Computed values

rhombohedral Bi2Po2Te [R-3m], temperature: 300, doping: 20 by r2SCAN with spin-orbit coupling => electron conductivity effective mass m*_c (n = 10²⁰ cm⁻³, T = 300 K) 0.19 m_0, doping-optimized n-type power factor at 300 K for a 10 fs scattering time 13.1 μW/(cm K²), (S²σ)_max for electron doping along the highest-PF axis (CRTA, τ = 10 fs, T = 300 K) 17.3 μW/(cm K²), hole m*_cond at p = 10²⁰ cm⁻³ and 300 K 0.12 m_0, maximum p-type power factor at 300 K (τ = 10 fs) 33.6 μW/(cm K²), best-axis power factor S²σ at optimal hole doping at 300 K for a relaxation time of 10 fs 37.4 μW/(cm K²)